Calculated properties

Within PBEsol, B1 indium(III) phosphide is found to have a density of 5.958 g/cm³, a mean distance to the nearest neighbour of 2.729 Å, a lattice constant a of 5.457 Å and a mean distance from the P site to its 8 nearest neighbours of 3.011 Å. When InP (cubic -43m, F-43m) is measured, the density is 4787 kg/m³. Within r2SCAN, AlNi2W (Fm-3m) (P = 16 GPa) is found to have a density of states within about 0.2 eV of the Fermi level of 0.561 states/eV per atom.